First-principles data

Q: What does r2SCAN give for MnAuZn (space group I4mm)?
A: The nearest neighbours (Au–Zn) is 2.74 Å and the nearest neighbours (Mn–Zn) is 2.75 Å.

Task: estimate the r2SCAN+rVV10 result for Rb3CeSc3Se8 (rubidium cerium scandium selenide) (space group R-3m).
Answer: electrons per atom (filled shells, Se 4p) 4.8 and band centre from the valence band top (filled shells, Se 4p) -1.65 eV